tetragonal CuPtZr4 (#123) / r2SCAN meta-GGA / reflectance (450 nm) 59 % / reflectance (550 nm) 62 % / reflectance (633 nm) 61 % / reflectance (650 nm) 61 %
tetragonal Pd4RhY5 (#123) / r2SCAN meta-GGA / reflectance (450 nm) 35 % / reflectance (550 nm) 47 % / reflectance (633 nm) 57 % / reflectance (650 nm) 59 %
hexagonal AlTi5Sb3 (#193) / r2SCAN meta-GGA / reflectance (450 nm) 42 % / reflectance (550 nm) 48 % / reflectance (633 nm) 52 % / reflectance (650 nm) 53 %
hexagonal ZnPtNb (#194) / r2SCAN meta-GGA / reflectance (450 nm) 63 % / reflectance (550 nm) 63 % / reflectance (633 nm) 65 % / reflectance (650 nm) 65 %
orthorhombic Zr2CaS4 (#63) / r2SCAN meta-GGA / reflectance (450 nm) 21 % / reflectance (550 nm) 24 % / reflectance (633 nm) 26 % / reflectance (650 nm) 26 %
BaScPt (P4/nmm) / r2SCAN+rVV10 / reflectance (450 nm) 38 % / reflectance (550 nm) 52 % / reflectance (633 nm) 54 % / reflectance (650 nm) 56 %
rhombohedral In2Ag2Ca2Ba (#166) / r2SCAN meta-GGA / reflectance (450 nm) 38 % / reflectance (550 nm) 62 % / reflectance (633 nm) 64 % / reflectance (650 nm) 64 %
TiFe2Ir (P4/mmm) / r2SCAN meta-GGA / reflectance (450 nm) 59 % / reflectance (550 nm) 62 % / reflectance (633 nm) 61 % / reflectance (650 nm) 62 %